crystal; space group; case; method; remark; result
Σ13 (320)[001] symmetric tilt grain boundary in diamond-cubic Si; -; -; HSE; from thin grains and few k-points, so it can be tenths of an eV off; "theoretical band gap Eg 1.14 eV; highest filled level measured from the bulk valence band maximum 0.04 eV; lowest empty level relative to the bulk CBM 0.05 eV"
aluminum nitride (AlN); P6_3mc; ordered substitutional alloy with B occupying 1/8 of the Al sites, wurtzite, charge-neutral Al7BN8 supercell, space group P3m1, uniaxial tension along [0001], other stress components relaxed; HSE06 on r²SCAN geometries; on a coarse k-mesh that may miss the band edges; energy gap Eg at the strain where the r2SCAN stress is largest (top of the filled states to bottom of the empty states, vanishing if the solute adds free electrons or holes) 4.83 eV